tetragonal V<sub>3</sub>Ga<sub>2</sub> [P4/mbm], (100)-oriented surface, 6.5 Å thick film by DFT-HSE06 -> computed band gap 0.00 eV
V2CS [R-3m], (11-20) surface, 7.6 Å film by HISS -> computed band gap 0.00 eV